* tetragonal ditantalum silicide in I4/mcm, substrate-free layer, 1.6 nm thick, parallel to the (110) plane, atomic layers: 15, termination: Ta on Si (both surfaces), as-cut outer layer spacing: 0.75 Å: DFT (r2SCAN) separation of atomic planes 1 and 2 from the top after relaxation 0.204 Å, separation of atomic planes 2 and 3 from the top after relaxation 1.025 Å, separation of atomic planes 3 and 4 from the top after relaxation 1.294 Å
* cubic titanium nitride in Fm-3m, open step edge running parallel to [11-2] on N-terminated (111) terraces, unreconstructed single-layer step on vicinal (7 11 9), 13.4 Å terraces, second-lowest-energy edge termination (PBEsol, mid-range μ), least-coordinated atom N with CN 2, stoichiometric, N site with 5 neighbours within 2.53 Å: DFT (PBEsol) atomic shift from the bulk-truncated position perpendicular to the vicinal plane (positive toward the vacuum) -0.19 Å, average change from bulk in the lengths of bonds to neighboring atoms 0.4 %